Simulation summary

crystal	system	method	remark	result
single Hf vacancy at the mixed Hf/Si-terminated Hf2Si(211) surface (CuAl2 type)	most stable termination, unreconstructed	GGA-PBEsol	not checked against measurements; its lowest form is Si vacancy plus Si on Hf's site; this ideal face wouldn't be stable in equilibrium	E_form^eff (T = 300 °C, vs. bulk crystal at exact stoichiometry) 0.52 eV
a-In–Ga–Zn–O with cation ratio In:Ga:Zn = 3:1:2	O atom (bonded to 2 Ga and 2 Zn; 3.09 Å from the defect) at an O vacancy holding one H (charge +1; as H on metal; the missing O was bonded to 2 In and 1 Ga; nearest metals In at 2.0 Å, In at 2.4 Å, Ga at 2.4 Å, Ga at 3.2 Å and Zn at 3.5 Å)	r²SCAN	such values missed their lab check; a learned potential made the glass	¹⁷O NMR quadrupolar coupling parameter C_Q -3.18 MHz; η (EFG) 0.62